Simulation summary

We ran revPBE on a (10$\bar{1}$1) slab of tr3-CaSi$_2$ (thickness t = 9.7 Å) and found that its E$_{surf}$ is 0.9 J/m².
We ran DFT-PBEsol on a (001) slab of rutile IrO$_2$ (thickness t = 6.3 Å) and found that its E$_{surf}$ is 2.6 J/m².
When a (001) slab of MgCuAl$_2$ (space group #63) (thickness t = 3.5 Å) is calculated with PET-OMat-S (machine-learned potential), the E$_{surf}$ is 1.4 J/m².
When a (11$\bar{2}$0) slab of SnSi$_2$CGe$_2$ (space group #156) (thickness t = 5.7 Å) is calculated with PET-OMat-S (machine-learned potential), the E$_{surf}$ is 1.0 J/m².
When the (101) surface of ZnIn2 (space group I4/mcm) (8.6 Å film) is calculated with DFT (LDA) (remark: doubtful: it includes the strain energy of another functional's geometry), the E$_{surf}$ is 0.7 J/m².
When a (010) slab of Hf$_3$CoPd$_2$Ge$_3$ (space group #38) (thickness t = 5.9 Å) is calculated with MACE-MPA-0 (machine-learned potential), the E$_{surf}$ is 2.0 J/m².
We ran DFT-PBEsol on a (10$\bar{1}$0) slab of wurtzite MgTe (space group #186) (thickness t = 8.0 Å) (remark: doubtful: it includes the strain energy of another functional's geometry) and found that its E$_{surf}$ is 0.4 J/m².
We ran r2SCAN+rVV10 on a (0001) slab of alpha-quartz SiO$_2$ (thickness t = 9.1 Å) (remark: doubtful: it includes the strain energy of another functional's geometry) and found that its E$_{surf}$ is 2.7 J/m². In experiments on SiO2 (quartz, P3121), the mean surface energy is 0.78 J/m² (powder).
We ran DFT-PBE on a (100) slab of PbCd$_2$S$_3$ (space group #44) (thickness t = 6.3 Å) (remark: doubtful: it includes the strain energy of another functional's geometry) and found that its E$_{surf}$ is 0.2 J/m².
When the (100) surface of Ba3Ge2 (space group P43212) (6.2 Å film) is calculated with PET-MAD-S 1.6 (machine-learned potential), the E$_{surf}$ is 0.5 J/m².
We ran DFT-PBE on a (111) slab of AgSn$_2$ (space group #225) (thickness t = 11.8 Å) and found that its E$_{surf}$ is 0.4 J/m².
When a (110) slab of GaSb (thickness t = 13.0 Å) is calculated with PET-OMAD-S (machine-learned potential), the E$_{surf}$ is 0.5 J/m².
When a (11$\bar{2}$0) slab of CoAg (space group #187) (thickness t = 8.1 Å) is calculated with RPBE (remark: doubtful: it includes the strain energy of another functional's geometry), the E$_{surf}$ is 0.7 J/m².
When a (010) slab of K$_2$PtS$_2$ (space group #71) (thickness t = 10.3 Å) is calculated with DFT (LDA), the E$_{surf}$ is 0.6 J/m².
We ran optB88-vdW on a (100) slab of orthorhombic PtSi (thickness t = 11.1 Å) (remark: doubtful: it includes the strain energy of another functional's geometry) and found that its E$_{surf}$ is 1.7 J/m².
We ran MEAM (force field) on the (111) surface of fcc Ir (space group Fm-3m) (8.9 Å film) and found that its E$_{surf}$ is 2.8 J/m².